Calculated properties

Q: What does LDA on r²SCAN+rVV10 geometries give for a freestanding (001)-oriented monoclinic ZrO2 (P21/c) thin film with a thickness of 6 cation layers (Mg-doped on Zr sites in a 2×1 cell, 1 Mg and 1 O vacancy per 54 Å² cell, bare, dopants in the middle layers) (remark: not checked against measurements; the doped film is only metastable)?
A: The solution energy (taking up rock-salt MgO and giving off monoclinic ZrO2) is 1.451 eV per Mg and the magnitude of the change on doping in the vacuum-level step is 0.23 eV.